Computed values

Task: estimate the r²SCAN result for orthorhombic AuCu2GaTe4 (space group No. 42).
Answer: atomic volume 27 A^3/atom

Task: estimate the GGA-PBEsol result for hexagonal YAuSi (space group No. 194) (at the lattice parameters of YCuSi).
Answer: bulk elastic modulus 169 GPa